Ca2Al2O5 [Ima2], Se substituting for Al (4-fold site), 1 in 8 | r²SCAN+rVV10 | net spin moment of the cell: 1 μB | largest spin moment on one atom: 0.227 μB
RbKAu$_{2}$S$_{2}$ [Amm2, No. 38], P$_{\mathrm{S}}$ (6-fold site), 1 in 8 | r²SCAN | net spin moment of the cell: 1 μB | largest spin moment on one atom: 0.354 μB
HP2-silicon disulfide [P2$_{1}$/c, No. 14], Re$_{\mathrm{Si}}$ (site 3 of 3), 1 in 12 | r²SCAN | net spin moment of the cell: 1 μB | largest spin moment on one atom: 0.531 μB
CsLiMnTe$_{2}$ [I-4m2, No. 119], Li$_{\mathrm{i}}^{0}$, 45-atom cell | r²SCAN (remark: not the ground state) | net spin moment of the cell: 44 μB | largest spin moment on one atom: 4.522 μB
HfZr2S4Se2 [P3m1], La substituting for Hf, 1 in 4 | MS0 (remark: doubtful) | net spin moment of the cell: 0.334 μB | largest spin moment on one atom: 0.025 μB
Hf$_{3}$FePt$_{12}$ [P4/mmm, No. 123], Pt$_{\mathrm{Hf}}^{0}$ (site 1 of 2), 32-atom cell | r²SCAN+rVV10 (remark: doubtful) | net spin moment of the cell: 10.63 μB
FrMnBr$_{3}$ [P6$_{3}$/mmc, No. 194], Cl$_{\mathrm{Br}}$, 1 in 18 | GGA-PBEsol (remark: not the ground state) | net spin moment of the cell: 30 μB | largest spin moment on one atom: 4.458 μB
Cd3SnSe4 [I-42m], Li substituting for Sn, 1 in 4 | r²SCAN+D3(BJ) (remark: doubtful) | net spin moment of the cell: 0.105 μB | largest spin moment on one atom: 0.071 μB
W$_{2}$TiVO$_{8}$ [Pmm2, No. 25], Vac$_{\mathrm{W}}^{0}$ (site 2 of 2), 24-atom cell | HSEsol | net spin moment of the cell: 4 μB | largest spin moment on one atom: 0.780 μB
Al7P4As3 [Cm], neutral Al vacancy (site 4 of 7), 42-atom cell | r²SCAN | net spin moment of the cell: 3 μB | largest spin moment on one atom: 0.374 μB
Ba$_{3}$SrNb$_{2}$O$_{9}$ [P-3m1, No. 164], Mg$_{\mathrm{Nb}}$, 1 in 4 | r²SCAN | net spin moment of the cell: 3.001 μB | largest spin moment on one atom: 0.797 μB
SrMg$_{2}$H$_{6}$ [P4/mmm, No. 123], Sb$_{\mathrm{Mg}}$, 1 in 8 | SCAN | net spin moment of the cell: 1 μB | largest spin moment on one atom: 0.265 μB
cotunnite-type SnCl2 [Pnma], Bi substituting for Sn, 12.5% Bi | rev-vdW-DF2 | net spin moment of the cell: 0.999 μB | largest spin moment on one atom: 0.403 μB
LaPtSbO$_{6}$ [P312, No. 149], V$_{\mathrm{Sb}}^{0}$, 54-atom cell | GGA-PBEsol | net spin moment of the cell: 0.904 μB | largest spin moment on one atom: 0.071 μB
vanadium pentoxide [Fdd2, No. 43], Vac$_{\mathrm{O}}^{0}$ (site 3 of 3), 28-atom cell | DFT-LDA | net spin moment of the cell: 2 μB | largest spin moment on one atom: 1.003 μB
BaFe$_{2}$P$_{2}$O$_{8}$ [R-3, No. 148], Sb$_{\mathrm{P}}$, 1 in 8 | r²SCAN | net spin moment of the cell: 32 μB | largest spin moment on one atom: 3.600 μB
MgZn4S3Te2 [Cm], neutral Cu interstitial, 30-atom cell | PBE0 (remark: doubtful) | net spin moment of the cell: 0.500 μB | largest spin moment on one atom: 0.050 μB
La$_{2}$Cl$_{5}$At [Pm, No. 6], V$_{\mathrm{La}}^{0}$ (next to 1 At and 8 Cl), 32-atom cell | r²SCAN (remark: doubtful) | net spin moment of the cell: 3 μB
α-nickel molybdate [C2/m, No. 12], Pt$_{\mathrm{Ni}}$ (site 2 of 2), 1 in 4 | GGA-PBEsol (remark: doubtful: the moment doesn't fit the electron count, so bands are partly filled on this k-mesh) | net spin moment of the cell: 5.333 μB | largest spin moment on one atom: 1.449 μB
LaNi4Au [P-6m2], neutral Ni vacancy (8-fold site), 36-atom cell | r²SCAN (remark: doubtful) | net spin moment of the cell: 7.444 μB
pyrite-type lead dioxide, Rh$_{\mathrm{Pb}}$, 1 in 8 | r²SCAN (remark: doubtful: the moment doesn't fit the electron count, so bands are partly filled on this k-mesh) | net spin moment of the cell: 1.299 μB | largest spin moment on one atom: 0.708 μB
LiCa4B3N6 [Im-3m], neutral B vacancy, 28-atom cell | WC | net spin moment of the cell: 1 μB | largest spin moment on one atom: 0.395 μB
MgCd$_{5}$Se$_{4}$Te$_{2}$ [P3m1, No. 156], Bi$_{\mathrm{Se}}$ (site 3 of 4), 1 in 12 | GGA-PBEsol (remark: doubtful) | net spin moment of the cell: 0.283 μB | largest spin moment on one atom: 0.062 μB
Cs$_{4}$HgP$_{2}$ [R-3m, No. 166], P$_{\mathrm{Hg}}^{0}$, 28-atom cell | DFT-LDA | net spin moment of the cell: 0.994 μB | largest spin moment on one atom: 0.326 μB
Ga2S2Te [I41md], Fe substituting for Ga, 1 in 16 | DFT-LDA | net spin moment of the cell: 5 μB | largest spin moment on one atom: 3.645 μB
ScMnF$_{5}$ [C2/c, No. 15], Cu$_{\mathrm{i}}^{0}$, 28-atom cell | r²SCAN | net spin moment of the cell: 19 μB | largest spin moment on one atom: 4.388 μB
Mn$_{3}$Al$_{9}$Si [P6$_{3}$/mmc, No. 194], Cr$_{\mathrm{Mn}}$, 1 in 6 | SOGGA (remark: doubtful: the moment doesn't fit the electron count, so bands are partly filled on this k-mesh) | net spin moment of the cell: 3.488 μB | largest spin moment on one atom: 1.085 μB
In$_{2}$Al$_{4}$N$_{3}$P$_{3}$ [P3m1, No. 156], Fe$_{\mathrm{Al}}$ (site 4 of 4), 1 in 12 | mBEEF (remark: doubtful: the moment doesn't fit the electron count, so bands are partly filled on this k-mesh) | net spin moment of the cell: 4.875 μB | largest spin moment on one atom: 3.497 μB
Cs$_{2}$Sb [Pnma, No. 62], V$_{\mathrm{Cs}}^{0}$ (11-fold site), 48-atom cell | r²SCAN | net spin moment of the cell: 0.998 μB
Zr$_{2}$TiSiO$_{8}$ [Cmm2, No. 35], V$_{\mathrm{Zr}}^{0}$ (site 2 of 2), 48-atom cell | HSE (remark: doubtful: two programs disagree under PBEsol) | net spin moment of the cell: 2 μB
Tl$_{2}$CrFeF$_{6}$ [I4/mmm, No. 139], Fe$_{\mathrm{i}}^{0}$, 30-atom cell | r²SCAN | net spin moment of the cell: 26 μB | largest spin moment on one atom: 3.741 μB
Sr$_{3}$Fe$_{3}$Si$_{2}$NbO$_{14}$ [P321, No. 150], Ge$_{\mathrm{Si}}$, 1 in 6 | r²SCAN (remark: not the ground state) | net spin moment of the cell: 45 μB | largest spin moment on one atom: 3.893 μB